First-principles data

According to DFT-r2SCAN, CaCu₂GeSe₄ (I4̄2m, No. 121) has a size of the Cu NMR quadrupolar coupling CQ of 9.36 MHz, a highest pure quadrupole resonance frequency of copper of 4.68 MHz, a Vzz at the Ge nucleus of -0.034 ×10²¹ V/m², an asymmetry parameter of the electric field gradient at Ge of 0.00, a size of the Ge NMR quadrupolar coupling CQ of 0.160 MHz and a highest pure quadrupole resonance frequency of germanium of 0.027 MHz.

At the DFT-r2SCAN level, KBa₃RuO₆ (R3̄c, No. 167) shows a ΔEf of -2.31 eV atom⁻¹.

At the DFT-r2SCAN level, ScIrIn (P6̄2m, No. 189) shows an ε1 at 633 nm of 9.6 and an imaginary dielectric function ε2(633 nm) of 15.

At the DFT-r2SCAN level, Sc₄ZrIn₃ (I4/mmm, No. 139) shows an occupation n_3d per Sc atom of 1.8, a scandium 3d band centre (filled states only, Fermi level at zero) of -1.30 eV, an occupation n_4d per Zr atom of 3.3, a zirconium 4d band centre (filled states only, Fermi level at zero) of -1.00 eV, an occupation n_5s per In atom of 1.2 and an indium 5s band centre (filled states only, Fermi level at zero) of -5.93 eV.

According to r2SCAN+rVV10, C₇H₇NO₅S (P1̄, No. 2) has a size of the S NMR quadrupolar coupling CQ of 15.0 MHz and a highest pure quadrupole resonance frequency of sulfur of 7.54 MHz.

According to r2SCAN+U, K₂Mn(PO₄)₂ (P3̄, No. 147) has an electron effective mass in the ab plane of 26 m0.

According to r2SCAN+rVV10, La₄Sb₂N₂S (C2/m, No. 12) has a DOS at the Fermi level of 0.11 per eV per atom.

According to r2SCAN+rVV10, TcCl4F (P-1) has a DOS at the Fermi level of 0.33 per eV per atom.

At the DFT-r2SCAN level, MoP2 (C2/m) shows a ΔEf of -0.52 eV atom⁻¹.

At the DFT-r2SCAN level, RbS₂IO₈ (C2/m, No. 12) shows an energy separation between the two highest valence bands of 0.27 eV.

According to r2SCAN+rVV10, Ba₂Pd₃AgSb₄ (P4̄m2, No. 115) has a width of the hyperbolic region of 0.00 eV and a ⟨ε2^inter⟩ (800–2500 nm) of 27.

According to DFT-r2SCAN, La16Al13 (P-62m) has a total magnetic moment per atom of 0.01 μB per atom.

At the r2SCAN+U+rVV10 level, FrMoBr6 (C2/c) shows an effective mass of electrons of 1.90 m0.

At the r2SCAN+U level, KMnCrF₆ (P3̄1c, No. 163) shows a calculated band-gap energy of 3.67 eV.

At the DFT-r2SCAN level, BaAu₂Sn₂ (I4/mmm, No. 139) shows a λ_dip (reflectance) of 720 nm and a reflectance at the dip minimum of 47 %.

According to r2SCAN+rVV10, (C₆H₈N₂)(C₆I₂F₄) (P1̄, No. 2) has an effective mass of electrons of 4.30 m0.